{"formula": "W2MoSe6", "sg": "P-6m2, no. 187", "case": "under an applied pressure of 1.5 GPa", "xc": "GFN1-xTB (tight binding)", "mean electron mass [electron masses]": 0.78}
{"formula": "Cs2HgSnS4", "sg": "C2, no. 5", "xc": "M08-HX", "calculated band gap [eV]": 5.1}
{"formula": "In6GaAs7", "sg": "R3, no. 146", "case": "lattice parameters set to In6GaP7 values", "xc": "r²SCAN0", "calculated band gap [eV]": 2.0}
{"formula": "Cd3Hg2ZnS6", "sg": "P3m1, no. 156", "xc": "DFT (PBEsol)", "volume [Å³ per atom]": 24}
{"formula": "Ti2VCr2N5", "sg": "R3m", "xc": "r2SCAN meta-GGA", "remark": "doubtful", "net moment [μB per atom]": 0.4}
{"formula": "Sn4Zn4Te3Se5", "sg": "Cmm2, no. 35", "case": "ordered Cmm2 structure with 42% unlike-atom pairs", "xc": "MACE-MPA-0 (machine-learned potential)", "remark": "doubtful: it includes the strain energy of another functional's geometry", "energy of formation [eV per atom]": -0.4}
{"formula": "keatite (silica)", "sg": "P43212, no. 96", "case": "-0.75% axial strain in the [001] direction", "xc": "r2SCAN meta-GGA", "calculated band gap [eV]": 6.3, "experiment": "unstrained SiO2 (amorphous): band gap 8.9 eV (approximate)"}
{"formula": "AgInOS", "sg": "P21/c, no. 14", "xc": "r2SCAN meta-GGA", "remark": "doubtful", "volume [Å³ per atom]": 20}
{"formula": "TiPt2SSe5", "sg": "P3m1, no. 156", "xc": "DFT-LDA", "remark": "doubtful: it includes the strain energy of another functional's geometry", "energy of formation [eV per atom]": -0.6}
{"formula": "PbHg2SeTe2", "sg": "Cm, no. 8", "xc": "optB86b-vdW", "remark": "doubtful: it includes the strain energy of another functional's geometry", "energy of formation [eV per atom]": -0.1}
{"formula": "Nb4CrCuB4", "sg": "P4/m", "xc": "HSE06 hybrid DFT", "energy of formation [eV per atom]": -0.6}
{"formula": "PbMg2Cl6", "sg": "P-31m", "case": "+2.25% shear strain between [1-100] and [11-20]", "xc": "DFT (PBEsol)", "onset of strong absorption (10 per μm) [eV]": 4.192, "reflectance at 589 nm [%]": 12.26, "refractive index at 589 nm": 2.077, "extinction coefficient at 589 nm": 0.000, "refractive index at 193 nm": 1.308, "extinction coefficient at 193 nm": 0.771}